Computed values

At the PBE level, CoNiCu<sub>2</sub> [P3m1, No. 156] (ε<sub>biax</sub> = -2% in the (0001) plane) shows a length of lattice vector a of 2.465 Å, a length of lattice vector c of 8.451 Å, a ρ of 9.141 g/cm3, a mean nearest-neighbour (NN) spacing of 2.463 Å, a shortest Ni nearest-neighbour distance of 2.462 Å and a longest Ni–X distance (X = first-shell neighbor) of 2.562 Å.

According to r²SCAN, K<sub>4</sub>HgAs<sub>2</sub> [R-3m, No. 166] (remark: without LO-TO splitting) has a maximum zone-center phonon frequency (no LO-TO splitting) of 229 cm⁻¹.

At the PBEsol level, Mg2CdZnO4 [P3m1] (remark: without LO-TO splitting) shows a maximum zone-center phonon frequency (no LO-TO splitting) of 615 cm⁻¹.

At the PBEsol level, L12 Fe3Ga [Pm-3m] shows a total magnetic moment per atom of 1.7 Bohr magnetons per atom.

According to PBE+D3(BJ), KNbCl<sub>6</sub> [F-43m, No. 216] (ε<sub>biax</sub> = +2.4% in the (001) plane) has a ρ of 2.397 g/cm3, a mean nearest-neighbour (NN) spacing of 2.502 Å, a shortest K nearest-neighbour distance of 3.453 Å and a longest K–X distance (X = first-shell neighbor) of 3.553 Å.

According to PBEsol, CuAuO2 [R-3m] (at 4 GPa) (remark: doubtful: the run may have ended in a false, metastable or unconverged electronic or spin state) has a total magnetic moment per atom of 0.0 Bohr magnetons per atom.

According to PET-MAD-S 1.6 (machine-learned potential), ordered Ga<sub>1.5</sub>Al<sub>0.5</sub>O<sub>3</sub> [Cm, No. 8] (-1% strain applied along the [010] axis) has a total energy per atom referenced to zero strain of 1.025 meV/atom and a uniaxial tensile stress (negative in compression) of -3.090 GPa.

According to PBEsol, Pb<sub>2</sub>CrReO<sub>6</sub> [Fm-3m, No. 225] (remark: doubtful) has a ρ of 10.38 g/cm3, a mean nearest-neighbour (NN) spacing of 2.114 Å, a length of lattice vector a of 7.823 Å and a Pb-site bond length averaged over the 12 nearest neighbours of 2.766 Å.

At the PBEsol level, CaIn<sub>2</sub>P<sub>2</sub> [P6<sub>3</sub>/mmc, No. 194] (using the SrIn<sub>2</sub>P<sub>2</sub> cell parameters) shows a lowest zone-centre optic mode frequency (negative when imaginary) of 39.09 cm⁻¹.

According to PBEsol, ordered Hf<sub>0.2</sub>Zr<sub>0.8</sub>O<sub>2</sub> [I4/m, No. 87] (remark: doubtful) has a harmonic mean of the directional hole effective masses of 0.702 m₀.

At the PBE+D3(BJ) level, wurtzite GaAs shows an E − E<sub>ZB</sub> of 11.93 meV/atom.

According to PBE, ordered Na<sub>3</sub>OBr<sub>0.5</sub>I<sub>0.5</sub> [P4/mmm, No. 123] has a V/N of 20 Å³/atom.